Calculated properties

Bi$_{2}$CTi$_{2}$ in P$\bar{3}$m1 | r2SCAN+rVV10 | mean atomic volume 19.7 Å³ per atom
ErLa$_{3}$O$_{6}$ in R$\bar{3}$ | r2SCAN (on a learned potential's structures, which DFT didn't relax again where its forces were small, with any size correction from that potential's own relaxations) | lowest energy barrier for long-range migration of interstitial H 0.77 eV
CaRe2O8 in P-3m1 | r2SCAN+rVV10 | theoretical bandgap energy 4.38 eV
Ca$_{4}$Sb$_{2}$Te in I$\bar{4}$2d, (001) facet | r2SCAN+rVV10 | surface energy γ 0.81 J/m2
FeB-type zirconium monogermanide | DFT (r2SCAN) | rigidity modulus 75 GPa | Young's modulus 190 GPa
CaO$_{6}$SrTi$_{2}$ in Pmc2$_{1}$ | DFT (r2SCAN) | crystallographic density D$_{x}$ 4.57 g/cc | decomposition energy (negative if stable) 13 meV atom⁻¹ | cohesive energy per atom 6.47 eV per atom
F$_{8}$S in C2/c | r2SCAN+rVV10 | crystallographic density D$_{x}$ 2.72 g/cc | decomposition energy (negative if stable) 7 meV atom⁻¹ | cohesive energy per atom 2.67 eV per atom
LiSm4Ni in F-43m, (311) surface, no spin | DFT (r2SCAN) | surface energy γ 0.97 J/m2